harmonic transition-state theory on optB88-vdW//rev-vdW-DF2 run on RuO3(OH)* + H* → RuO3* + H2O* step on the (10-11) surface of Ru (remark: the same calculation in rev-vdW-DF2 missed its lab check on barriers; the saddle is only one stage's, and another may be higher; the barrier may be far too high, as the path may not begin at the reactant's lowest pose; the path may not begin at the reactant's pose; DFT didn't follow the whole path) finished: log10 of the reverse rate constant in s⁻¹ at 300 °C, per site at unit coverages = 9.3
harmonic transition-state theory on RPBE//rev-vdW-DF2 run on reaction Mo(N(CH3)2)* + H* → Mo* + HN(CH3)2* on Mo(111) finished: log10 of the reverse rate constant in s⁻¹ at 300 °C, per site at unit coverages = 7.1
harmonic transition-state theory on r2SCAN+rVV10//rev-vdW-DF2 run on dissociation of SiH3Cl* into SiH2Cl* and H* on the Si-terminated C54 TiSi2(111) surface precovered with 10.3 Cl atoms/nm², A = 1.36 nm² (remark: the same calculation in rev-vdW-DF2 missed its lab check on clean surfaces' barriers; the surface itself rearranges; the layer rearranges into a lower form than its reference; an adsorbed state may be short-lived; the layer has a lower arrangement that the search missed; counts from the reactant's rearranged layer; the top may be too high, as its layer is in a higher form than the reactant's; may include a further rebuilding of the surface) finished: log10 of the reverse rate constant in s⁻¹ at 300 °C, per site at unit coverages = -2.4